CHCC adsorbed on the Co (0001) facet by rev-vdW-DF2 -> shortest interfacial C–Co bond, adsorbate C to surface Co 1.84 angstrom, d_max(C-C) within the adsorbate 1.39 angstrom, internal C-H bond length of the adsorbate 1.10 angstrom